We ran r²SCAN on Sn2 Zr1 in Fddd, No. 70 and found that its volume per atom is 23 Å³ per atom.